## WMo3Te8 [Imm2]
evGW@r2SCAN results
theoretical direct band gap: 1.381 eV

## Ti4Bi2Sb5As [Amm2], +1.2% biaxial strain in the (010) plane
DFT (r2SCAN) results
minimum optical phonon frequency ω_min at the Γ point (imaginary modes negative): 60.57 cm-1

## Al3As2Sb [#119]
DFT-LDA results
theoretical electronic band gap: 1.09 eV

## ZrRuPdSi2 [#119]
LAK results
density of states within about 0.2 eV of the Fermi energy: 0.400 states/eV per atom

## BaLuO6I [#149], +3% (0001) biaxial strain, out-of-plane dimension fixed
hybrid DFT (HSE06) results
theoretical direct band gap: 3.993 eV
average in-plane normal stress (+ tensile, − compressive): 7.157 GPa

## Ba2CuAuO4 [#123]
LAK results
net spin moment: 0.03 μB/atom

## CoPt4Ni [#123], ε_[100] = +2.25%, uniaxial
DFT (PBEsol) results
net spin moment: 0.67 μB/atom

## BaSr2Y [P4/mmm]
DFT (PBEsol) results
θD^el: 143.1 K

## HfTi2Zn [#123]
DFT (r2SCAN) results
(ρλ)_ab: 8.796 10⁻¹⁶ Ω m²
out-of-plane (c-axis) ρλ product: 20.67 10⁻¹⁶ Ω m²

## BeZn3Se4 [#6]
DFT (r2SCAN) results
remark: without LO-TO splitting
highest optical phonon frequency at Γ: 470 cm-1

## Nb3Pd [Pm-3n]
DFT (PBEsol) results
bulk elastic modulus: 202 GPa

## CdAsP [I212121]
LAK results
remark: doubtful: it includes the strain energy of another functional's geometry
ΔEf: -0.14 eV per atom